Task: estimate the GGA-PBEsol result for Ni$_{2}$Zn$_{2}$Ge (P-3m1).
Answer: E$_{form}$ -0.26 eV per atom

Q: What does HSE06 hybrid DFT give for ordered Hg$_{0.2}$Zn$_{0.8}$Te (Imm2)?
A: The E$_{form}$ is -0.54 eV per atom.